First-principles data

1. initially clean Si(100)-p(2×2) (asymmetric dimers) with 0.8 HCl/nm² added, recoil ejection of SiCl from the surface, kick along the outward normal to the group SiCl as a whole, which has 3 Si-Si bonds to the surface and whose Si lies 1.94 Å below the highest atom, 1.18 nm² cell at 0 K: HSE06 on r2SCAN geometries (remark: the same calculation in r2SCAN missed its lab check on differences between elements' cohesive energies) frozen-fragment dissociation energy for loss of neutral SiCl 6.42 eV